Simulation summary

crystal	space group	functional	mean atomic volume [A^3/atom]
Fe2OS	C2/m	DFT-PBEsol	11.4